beta-Si3N4 (P63/m), C on Si's site next to C on Si's site, charge +1, Cs symmetry, local vibrational mode: the 4th highest of 5, mainly a stretch of N-C, in a phonon gap / r²SCAN (remark: its lab check passed, but had no case like this; may lie within the host's longitudinal optical band) / harmonic wavenumber: 771 cm-1 / harmonic wavenumber (¹³C in place of ¹²C at both of the defect's C): 762 cm-1 / harmonic wavenumber (¹⁵N in place of ¹⁴N at an N 1.54 Å from the defect's C): 764 cm-1
α-quartz SiO2 (P3221), Al on Si's site next to C on Si's site, charge 0, C1 symmetry, local vibrational mode: the highest of 2, mainly a stretch of O-C / HSE06 at r2SCAN's lattice (remark: its lab check passed, but had no case like this) / harmonic wavenumber: 1685 cm-1
monoclinic HfO2 (P21/c), N on O's site next to Y on Hf's site, charge +4, at a 3-fold site of O, C1 symmetry, local vibrational mode: the 3rd highest of 3 / r²SCAN (remark: its lab check passed, but had no case like this) / harmonic wavenumber: 903 cm-1 / harmonic wavenumber (¹⁵N in place of ¹⁴N at the defect's N): 899 cm-1
diamond cubic Si (Fd-3m), B on Si's site next to Sb on Si's site, charge 0, C3v symmetry, local vibrational mode: the highest of 2, 2-fold degenerate / PBEsol at r2SCAN's lattice / harmonic wavenumber (64-site cell, one k-point): 643 cm-1
sapphire (Al2O3), gallium substituting for aluminum complexed with interstitial hydrogen (Ga_Al–H_i), charge +1, C1 symmetry, local vibrational mode: the highest of 3, mainly a stretch of O-H / PBEsol at r2SCAN's lattice (remark: rough, as the stretch pulls hard on its neighbours) / harmonic wavenumber: 2902 cm-1
4H-SiC (P63mc), Ge on Si's site next to interstitial H, 4H polytype, charge +1, Cs symmetry, local vibrational mode: the 2nd highest of 2, a bend or wag of H across its bond to C / HSE06 at r2SCAN's lattice / harmonic wavenumber: 986 cm-1